Simulation summary

With r²SCAN, we obtain for the Σ3 [1-10] (55-7)/(-1-13) asymmetrical tilt grain boundary in diamond-structure carbon (remark: a lower structure may exist; may depend on the cell's size) a distance of closest approach between C atoms of 1.47 Å.